| formula | system | functional | average length of the stretching bonds [Å] |
|---|---|---|---|
| hydroxylated α-cristobalite SiO₂(101) (single silanols, 4.9 OH/nm²) | band of the Si-O stretch of OH bonded to Si (mixed with the bend of OH bonded to Si; motion of the slab's own bonds; 5 modes per cell) at the reacting site before the step O-H* + HfCp(NMe2)3 → O-Hf(NMe2)3* + CpH, 1.6 nm² cell | PBEsol | 1.641 |